Computed values

Formula; Symmetry; System; Theory; Theoretical direct band gap [eV]; measured
ordered In₀.₅Ga₀.₅P; Cm, No. 8; at 2 GPa; PBE+D3; 1.169; In0.5Ga0.5P (alloy, F-43m) at ambient pressure: band gap = 1.9 eV (298 K, direct, disordered, lattice-matched to GaAs, spectroscopic ellipsometry)